Sr2FeAuP2 [P-6m2, no. 187]
functional: DFT (PBEsol)
remark: not the ground state
frequency of the lowest Γ-point optical mode (negative values denote imaginary frequencies): 70.47 cm-1

Pb7SnS8 [P4/mmm, no. 123]
functional: DFT (PBEsol)
C44: 19.44 GPa
ν_VRH: 0.271
polycrystalline P-wave velocity: 3.724 km/s
transverse elastic wave velocity in the polycrystal: 2.088 km/s
elastic-constant Debye temperature T_D: 235.1 K

Ga2AlB2Sb5 [R3m]
functional: DFT (PBEsol)
average volume per atom: 24.2 A^3/atom

YInGaAlSb4 [Pm, no. 6]
functional: DFT (r2SCAN)
first-shell ⟨d⟩ at the Sb site: 2.768 Å

MgScNO [P4/mmm], -2.4% uniaxial strain along [001]
functional: WC
strain-induced change in total energy: 6.176 meV atom⁻¹
uniaxial stress (tension positive): -8.132 GPa

BaGaAlSe4 [P4/nbm, no. 125]
functional: DFT (r2SCAN)
formation enthalpy: -1.40 eV per atom

CdIn4P4Se [R3m, no. 160], +3.6% shear strain between [1-100] and [11-20]
functional: AM05
theoretical minimum direct band gap: 0.328 eV

Sc6BCSn2 [Fm-3m]
functional: DFT (PBEsol)
average volume per atom: 18.8 A^3/atom

TaNb2Sb3 [Imm2, no. 44], at 1.5 GPa
functional: DFT (PBEsol)
average volume per atom: 20.5 A^3/atom

Ba2SrCaSe4 [P2/m, no. 10]
functional: SevenNet-l3i5 (machine-learned potential)
average volume per atom: 33.1 A^3/atom

Zr3CN [R32, no. 155]
functional: hybrid DFT (HSE06)
average DOS within approximately ±0.2 eV of the Fermi level: 0.601 states/eV per atom

Sn4Ge7Pb [P3m1, no. 156]
functional: PET-OMat-S (machine-learned potential)
frequency of the lowest Γ-point optical mode (negative values denote imaginary frequencies): 23.63 cm-1

2H-vanadium(IV) selenide
functional: rVV10
formation enthalpy: -0.64 eV per atom

CsLiMnTe2 [I-4m2], -0.8% biaxial strain in the (001) plane
functional: hybrid DFT (HSE06)
remark: not the ground state
strain perpendicular to the (001) plane: 0.625 %

CuAgHgSnS4 [I-4]
functional: BEEF-vdW
average volume per atom: 24.3 A^3/atom

Pt3Au2Cu [P-3m1, no. 164], -1.5% uniaxial strain along [1-100]
functional: HSEsol
frequency of the lowest Γ-point optical mode (negative values denote imaginary frequencies): 30.42 cm-1